Simulation summary

r²SCAN gives YTi₂N₃ [I4/mmm] (at 3 GPa) a mean density of states in a window of roughly ±0.2 eV centred on E_F of 0.396 states/eV per atom.
r²SCAN predicts that Sc2PdAg [Fm-3m] has a mean density of states in a window of roughly ±0.2 eV centred on E_F of 0.709 states/eV per atom, a mean Fermi velocity ⟨v_F⟩ of 5.352 10⁵ m/s, a Voigt–Reuss–Hill shear modulus of 34.24 GPa, a Hill-averaged Young's modulus of 92.64 GPa, an elastic stiffness c11 of 144.3 GPa and an elastic stiffness c12 of 85.09 GPa.
AM05 gives CoAu [P4/nmm] a mean density of states in a window of roughly ±0.2 eV centred on E_F of 0.810 states/eV per atom, a mean Fermi velocity ⟨v_F⟩ of 3.355 10⁵ m/s, a spin polarization near E_F of -62.64 % and a largest on-site spin moment of 1.661 μB.
LDA predicts that Ti₅MoCo₄ [P4/mmm] (+1.5% biaxial (110) strain at constant perpendicular cell length) has a mean density of states in a window of roughly ±0.2 eV centred on E_F of 1.083 states/eV per atom.
LDA predicts that Pt₃Si [Pm3̄m] has a mean density of states in a window of roughly ±0.2 eV centred on E_F of 0.359 states/eV per atom and a mean Fermi velocity ⟨v_F⟩ of 3.384 10⁵ m/s.
LDA predicts that Zr₃NiCu₂Al₃ [P6̄2m] has a mean density of states in a window of roughly ±0.2 eV centred on E_F of 0.522 states/eV per atom.
HSE06 gives Zr2N [P42/mnm] a mean density of states in a window of roughly ±0.2 eV centred on E_F of 0.326 states/eV per atom.
SCAN+rVV10 gives PbSTe [P6₃mc] (remark: doubtful) a mean density of states in a window of roughly ±0.2 eV centred on E_F of 0.720 states/eV per atom.
AM05 gives YAlSi [P6̄2m] a mean density of states in a window of roughly ±0.2 eV centred on E_F of 0.334 states/eV per atom.
SCAN gives RhPtGe [F4̄3m] a mean density of states in a window of roughly ±0.2 eV centred on E_F of 0.343 states/eV per atom and a mean Fermi velocity ⟨v_F⟩ of 8.705 10⁵ m/s.
LAK predicts that HfRu₂Sb₂ [I4/mmm] has a mean density of states in a window of roughly ±0.2 eV centred on E_F of 0.424 states/eV per atom.
LDA (VWN) predicts that cubic perovskite BaMoO3 [Pm-3m] has a mean density of states in a window of roughly ±0.2 eV centred on E_F of 0.379 states/eV per atom.